Calculated properties

the gas-phase dissociation Si(SiH3)F3 → SiF3 + SiH3 by ωB97M-V//ωB97X-D3(BJ) (remark: not checked against measurements) => dissociation energy at 0 K 3.60 eV
wurtzite-type AlN with neodymium substituted on 4.17% of the cation sites, σ = 0, single SQS configuration, Al46Nd2N48 by LDA (remark: the same calculation in HSE06 missed its lab check; 4f levels left out) => theoretical bandgap (counting any defect levels) 3.89 eV
low-density a-SiO2, reaction Si-O + HF → Si-F + H-O of one molecule with one Si-O bond, for one representative 1.61 Å Si–O bond, attacked Si coordinated by 4 O, leaving O by 2 Si, Si–O–Si angle 146° by rev-vdW-DF2 on r2SCAN+rVV10 geometries (remark: the same calculation in r2SCAN+rVV10 missed its lab check on reaction energies; the glass is a bond-switching model; the attacked bond doesn't fully break) => ΔE_rxn (vs. free molecule + empty glass, negative = favourable) 0.34 eV
amorphous Si3N4 surface bearing 4.3 fluorine atoms and 4.3 NH groups per square nanometer, etch step (*N)SiF3 + F2(g) → *NF + SiF4(g) (F2 breaking the last Si-N back bond; once the site has reacted with 2 HF), Si site, reactant r(Si-F) = 1.57, 1.58, 1.58 Å and r(Si-N) = 1.67 Å, rupture of the 1.67 Å bond, A_cell = 1.16 nm² by r2SCAN+rVV10 (remark: its edge-sharing tetrahedra may be unusually reactive; one patch of a glass that a learned potential made; one site of one small amorphous model; the surface is metastable, as it has a lower form) => zero-point vibrational energy (ZPVE) correction to the reaction energy, with reactants and products at infinite separation 0.02 eV